DFT results

DFT-PBEsol run on CK6Se (R-3m) finished: density of states N(E) averaged over approximately E_F ± 0.2 eV = 0.779 states/eV per atom
DFT (LDA) run on rock-salt scandium monosulphide, +1% (001) biaxial strain finished: density of states N(E) averaged over approximately E_F ± 0.2 eV = 0.558 states/eV per atom, mean magnitude of the group velocity on the Fermi surface = 6.922 10⁵ m/s
DFT (LDA) run on beta-V2N (P-31m) finished: density of states N(E) averaged over approximately E_F ± 0.2 eV = 0.527 states/eV per atom
DFT (LDA) run on S5Ta2 (I4/mmm), at 3 GPa finished: density of states N(E) averaged over approximately E_F ± 0.2 eV = 0.413 states/eV per atom
DFT-r2SCAN run on MoTa (R-3m), +3% (0001) biaxial strain finished: density of states N(E) averaged over approximately E_F ± 0.2 eV = 0.814 states/eV per atom, average in-plane stress (σ_xx + σ_yy)/2 (tensile > 0) = 9.950 GPa
DFT-PBEsol run on IrAl2 (P4/mmm) finished: density of states N(E) averaged over approximately E_F ± 0.2 eV = 0.306 states/eV per atom, mean magnitude of the group velocity on the Fermi surface = 8.830 10⁵ m/s
DFT-PBEsol run on Mn2OSe (R-3m) (remark: doubtful) finished: density of states N(E) averaged over approximately E_F ± 0.2 eV = 0.033 states/eV per atom
DFT-r2SCAN run on ordered MoVSe1.5Te2.5, ultrathin sheet finished: density of states N(E) averaged over approximately E_F ± 0.2 eV = 0.460 states/eV per atom
AM05 run on MoP (molybdenum monophosphide) (P-6m2) finished: density of states N(E) averaged over approximately E_F ± 0.2 eV = 0.385 states/eV per atom, mean magnitude of the group velocity on the Fermi surface = 6.288 10⁵ m/s
revPBE run on AsBGaSb (Pmm2) (remark: doubtful) finished: density of states N(E) averaged over approximately E_F ± 0.2 eV = 0.052 states/eV per atom
WC run on L12 Ag3Mg (Pm-3m) finished: density of states N(E) averaged over approximately E_F ± 0.2 eV = 0.286 states/eV per atom
DFT-PBE run on ordered CoNiGe0.5Si1.5 (Pm), -1.5% (001) biaxial strain finished: density of states N(E) averaged over approximately E_F ± 0.2 eV = 0.378 states/eV per atom, ΔE vs. the undeformed cell = 5.321 meV per atom, average in-plane stress (σ_xx + σ_yy)/2 (tensile > 0) = -4.610 GPa